Calculated properties

DFT-LDA run on ordered chalcopyrite zinc tin phosphide, +0.8% uniaxial strain along [001] finished: energy difference ΔE with respect to the unstrained lattice = 0.355 meV per atom, uniaxial normal stress (compression negative) = 0.666 GPa
vdW-DF-cx run on B2 barium telluride, -1% biaxial strain in the (001) plane finished: energy difference ΔE with respect to the unstrained lattice = 2.192 meV per atom, half-trace of the in-plane stress tensor (compression negative) = -0.966 GPa